First-principles data

Calculations on the Si self-interstitial (Si_i) in 3C-carborundum (F-43m) (3C polytype, charge +1, spin 1/2, about Cs symmetry, nucleus: C with 4 Si at 1.80 to 1.89 Å, 4.01 Å from the atom with the most spin) with PBEsol on HSE06 geometries (remark: this charge is never the stable one; the state is in doubt) yield an A_iso(¹³C) of 25.3 MHz, an anisotropic ¹³C HFC A_aniso (A∥ = A_iso + 2A_aniso) of 1.04 MHz and a spin density integrated over the atom's Voronoi cell of 0.012 electrons.